According to DFT (r2SCAN), Sn on Ge's site at the 30° Shockley partial in Ge (Fd-3m) (Burgers vector 1/6⟨112⟩, line along ⟨110⟩, glide plane (111), core structure: glide set, with its core atoms paired along the line, one defect per 16.1 Å of line) has a distance from Sn to its nearest atom (in the bulk, charge 0) of 2.59 Å, a Löwdin charge of Sn (in the bulk, charge 0) of 0.26 e and a relaxation volume (in the bulk, charge 0) of 11.0 Å³.

According to DFT (r2SCAN), Si-site Sn impurity at the 90-degree Shockley partial dislocation in Si (elemental silicon) (Fd-3m) (Burgers vector 1/6⟨112⟩, line along ⟨110⟩, glide plane (111), core structure: glide set, with the single-period reconstruction, one defect per 15.4 Å of line) has a distance from Sn to its nearest atom (at the core, charge 0) of 2.55 Å, a Löwdin charge of Sn (at the core, charge 0) of 0.17 e, a distance of its best site from the core's centre (charge 0) of 3.5 Å and an excess Voronoi volume of its best site in the clean core (charge 0) of 6.3 %.